Calculated properties

tetragonal Mg3SnTe4 [I-42m] by GGA-PBEsol -> heat of formation -0.58 eV/atom
HfPtPdAu [I-4m2] by GGA-PBEsol -> heat of formation -0.84 eV/atom
Ni3Si2 [R-3m] by optPBE-vdW -> heat of formation -0.39 eV/atom; vs experiment: Ni3Si2 (Cmc21): formation enthalpy -232.3 kJ/mol, or -0.4815 eV/atom (298 K)
cubic Nb2CrMn [Fm-3m] by MACE-MPA-0 (machine-learned potential) -> heat of formation -0.06 eV/atom
cubic TiPdNiIn [F-43m] by GGA-PBEsol -> heat of formation -0.46 eV/atom
Ba2Pt3 [P-3m1] by r2SCAN meta-GGA -> heat of formation -0.65 eV/atom
Tl2At3 [I41/amd] by r2SCAN meta-GGA -> heat of formation -0.74 eV/atom
Pd2AuAl3 [P4/mmm] by HSE06 hybrid DFT -> heat of formation -0.81 eV/atom